Calculated properties

At the MACE-MPA-0 (machine-learned potential) level, Sn3ZnO4 (space group Cmmm) shows a lowest optical phonon frequency at Γ (imaginary shown as negative) of -259.3 cm-1.